compound & case & method & result \\
\hline
polar orthorhombic (Pca21) HfO$_2$ with Y on 6.25% of the cation sites and compensating vacancies on 1.56% of the O sites & Hf$_{30}$Y$_2$O$_{63}$ SQS supercell, one configuration, matched to the polar phase's (001) plane at +1% biaxial strain, own lowest-energy orientation & r²SCAN+rVV10 & effective coordination of Y atoms 6.3; mean bond length of yttrium atoms 2.259 Å; effective coordination of Hf atoms 6.6; mean bond length of hafnium atoms 2.132 Å; effective coordination of O atoms 3.4; mean bond length of oxygen atoms 2.136 Å \\
Y/V-codoped HfO$_2$ in the antipolar Pbca phase, 9.38 cation% Y and 9.38 cation% V & fully relaxed, single Hf$_{26}$Y$_3$V$_3$O$_{64}$ SQS & r²SCAN+rVV10 & effective coordination of Y atoms 6.8; mean bond length of yttrium atoms 2.259 Å; effective coordination of Hf atoms 6.8; mean bond length of hafnium atoms 2.130 Å; effective coordination of V atoms 5.1; mean bond length of vanadium atoms 1.903 Å \\